DFT results

r2SCAN+rVV10 predicts that scandium-doped AlN, hexagonal BN-like polymorph with planarity enforced, 25% cation-site doping (in-plane lattice fixed to that of wurtzite (0001) at -1% biaxial strain, one Al36Sc12N48 special quasirandom structure) has a mean Bader charge of Al of 2.52 e, a mean Bader charge of Sc of 1.85 e and a mean Bader charge of N of -2.35 e.